| Formula | Space group | System | Functional | Electronic density of states near the Fermi level (within about 0.4 eV) [states/eV per atom] |
|---|---|---|---|---|
| Hf3Zr3TaN8 | R-3m | neutral Ta_Hf center, 30 atoms/cell | r2SCAN+SOC | 0.297 |
| W2B3 | Imm2 | neutral V_W center (8-fold site), 25 atoms/cell | DFT (r2SCAN) | 0.232 |